{"compound": "amorphous Si3N4 film surface with NH2 and NH site densities of 4.3 and 4.3 nm⁻², respectively", "system": "tricarbonyl(trimethylenemethane)ruthenium adsorbed on a full inhibitor layer of 1,2-ethanedithiol (bound by ethanedithiol + NH2* → C2H5S2* + NH3; 3.4 per nm²), less one molecule per cell,, 1.16 nm² cell", "method": "ωB97M-V//r2SCAN+rVV10", "remark": "not checked against measurements; one patch of a glass that a learned potential made; the reference layer relaxed to a lower form; the slab has a lower form", "molecular adsorption energy, E(surface + molecule) − E(surface) − E(molecule) [eV]": -0.90}
{"compound": "clean (100) surface of TiN", "system": "bis(ethylcyclopentadienyl)ruthenium adsorbed on a full inhibitor layer of octylphosphonic acid (bound by OctPO3H2 → PC8H18O3* + ½ H2; 5.0 per nm²), less one molecule per cell,, 1.78 nm² cell", "method": "rev-vdW-DF2//r2SCAN+rVV10", "remark": "not checked against measurements; its electronic state is in doubt", "molecular adsorption energy, E(surface + molecule) − E(surface) − E(molecule) [eV]": -0.50}
{"compound": "Ru(0001) (clean surface)", "system": "bis(cyclopentadienyl)cobalt adsorbed on a full inhibitor layer of aniline (bound by aniline → C6H6N* + ½ H2; 1.9 per nm²), 1.57 nm² cell", "method": "rev-vdW-DF2//r2SCAN+rVV10", "remark": "not checked against measurements", "molecular adsorption energy, E(surface + molecule) − E(surface) − E(molecule) [eV]": -0.96}
{"compound": "amorphous WO3 with 4.1 × 10¹⁴ OH/cm² (model of W native oxide)", "system": "H2O adsorbed on a full inhibitor layer of butylphosphonic acid (bound by BuPO3H2 + OH* → PC4H10O3* + H2O; 1.4 per nm²), 1.46 nm² cell", "method": "ωB97M-V//r2SCAN+rVV10", "remark": "r2SCAN+rVV10 missed its lab check on layers' densities and losses; one patch of a glass that a learned potential made", "molecular adsorption energy, E(surface + molecule) − E(surface) − E(molecule) [eV]": -0.56}
{"compound": "Cu(111) (clean surface)", "system": "(1-ethyl-1,4-cyclohexadiene)(ethylbenzene)ruthenium adsorbed on a full inhibitor layer of 3-hexyne (bound by hexyne → C6H9* + ½ H2; 2.7 per nm²), less one molecule per cell,, 1.48 nm² cell", "method": "r2SCAN+rVV10", "remark": "not checked against measurements", "molecular adsorption energy, E(surface + molecule) − E(surface) − E(molecule) [eV]": -1.09}
{"compound": "amorphous SiO2 with 4.1 OH per nm²", "system": "tetrakis(dimethylamido)molybdenum adsorbed on a full inhibitor layer of bis(dimethylamino)dimethylsilane (bound by SiMe2(NMe2)2 + H* → SiC4H12N* + C2H7N; 2.1 per nm²), 1.45 nm² cell", "method": "optB88-vdW//r2SCAN+rVV10", "remark": "not checked against measurements; one patch of a glass that a learned potential made; the slab has a lower form", "molecular adsorption energy, E(surface + molecule) − E(surface) − E(molecule) [eV]": -0.89}
{"compound": "W(110) (clean surface)", "system": "MoO2Br2 adsorbed on a full inhibitor layer of aniline (bound by aniline → C6H6N* + ½ H2; 2.7 per nm²), less one molecule per cell,, 1.48 nm² cell", "method": "optB88-vdW//r2SCAN+rVV10", "remark": "not checked against measurements", "molecular adsorption energy, E(surface + molecule) − E(surface) − E(molecule) [eV]": -5.31}
{"compound": "AlN(0001), with NH2 on three in four of the top Al atoms and NH3 on the rest, carrying the product of Ru(C6H6)(chd) → Ru(C6H6)* + chd", "system": "H2 adsorbed, 1.00 nm² cell", "method": "HSE06-D3(BJ)//r2SCAN+rVV10", "remark": "not checked against measurements; its electronic state is in doubt; the polar slab has an unscreened field; the precursor's own reaction is doubtful; the reference surface relaxed to a lower form", "molecular adsorption energy, E(surface + molecule) − E(surface) − E(molecule) [eV]": -0.08}
{"compound": "bare W-terminated WC(0001)", "system": "HfCl4 adsorbed on a full inhibitor layer of (dimethylamino)trimethylsilane (bound by SiMe3(NMe2) → SiC4H12N* + CH3*; 1.1 per nm²), 0.88 nm² cell", "method": "optB88-vdW//r2SCAN+rVV10", "remark": "not checked against measurements", "molecular adsorption energy, E(surface + molecule) − E(surface) − E(molecule) [eV]": -1.83}
{"compound": "non-crystalline HfO2 with 6.7 surface OH groups per square nanometer", "system": "tetrakis(dimethylamido)hafnium adsorbed on a full inhibitor layer of benzoic acid (bound by PhCOOH + OH* → C7H5O2* + H2O; 5.0 per nm²), 1.19 nm² cell", "method": "HSE06-D3(BJ)//r2SCAN+rVV10", "remark": "not checked against measurements; one patch of a glass that a learned potential made", "molecular adsorption energy, E(surface + molecule) − E(surface) − E(molecule) [eV]": -0.79}
{"compound": "clean (001) surface of C54-type TiSi2", "system": "H2O adsorbed on a full inhibitor layer of acetylacetone (enol) (bound by Hacac → C5H7O2* + H*; 2.6 per nm²), 1.57 nm² cell", "method": "r2SCAN+rVV10", "remark": "this method missed its lab check on layers' densities and losses; includes a rearrangement of the surface; the slab has a lower form", "molecular adsorption energy, E(surface + molecule) − E(surface) − E(molecule) [eV]": -0.56}
{"compound": "pristine Si–Co–Si trilayer-terminated CoSi2(111)", "system": "HfCl4 adsorbed on a full inhibitor layer of aniline (bound by aniline → C6H6N* + H*; 3.6 per nm²), 1.10 nm² cell", "method": "r2SCAN+rVV10", "remark": "not checked against measurements", "molecular adsorption energy, E(surface + molecule) − E(surface) − E(molecule) [eV]": -0.70}
{"compound": "non-crystalline Al2O3 with 7.2 surface OH groups per square nanometer", "system": "MoCl5 adsorbed on a full inhibitor layer of phenylphosphonic acid (bound by PhPO3H2 + OH* → PC6H6O3* + H2O; 3.6 per nm²), less one molecule per cell,, 1.11 nm² cell", "method": "optB88-vdW//r2SCAN+rVV10", "remark": "not checked against measurements; one patch of a glass that a learned potential made; the reference layer relaxed to a lower form; the slab has a lower form", "molecular adsorption energy, E(surface + molecule) − E(surface) − E(molecule) [eV]": -1.19}
{"compound": "amorphous MoO3 with 4.1 OH per nm² (a model of molybdenum's native oxide), carrying the product of O-H* + Ru(EtCp)(NC4H4) → O-Ru(EtCp)* + pyrrole", "system": "H2 adsorbed, 1.46 nm² cell", "method": "rev-vdW-DF2//r2SCAN+rVV10", "remark": "not checked against measurements; one patch of a glass that a learned potential made; the precursor's own reaction is doubtful", "molecular adsorption energy, E(surface + molecule) − E(surface) − E(molecule) [eV]": -0.10}
{"compound": "Ge(100)-(2×1):H with one H per dimer atom", "system": "MoCl5 adsorbed, 1.28 nm² cell", "method": "r2SCAN+rVV10", "remark": "not checked against measurements; an electron probably moves on adsorption", "molecular adsorption energy, E(surface + molecule) − E(surface) − E(molecule) [eV]": -0.92}
{"compound": "amorphous-like RuO2 layer on Ru(0001) with 3.8 surface OH per nm² (modelling Ru's native oxide)", "system": "MoCl5 adsorbed on a full inhibitor layer of acetylacetone (enol) (bound by Hacac + OH* → C5H7O2* + H2O; 2.5 per nm²), 1.57 nm² cell", "method": "rev-vdW-DF2//r2SCAN+rVV10", "remark": "not checked against measurements; includes a rearrangement of the surface; its electronic state is in doubt; one patch of a glass that a learned potential made", "molecular adsorption energy, E(surface + molecule) − E(surface) − E(molecule) [eV]": -1.58}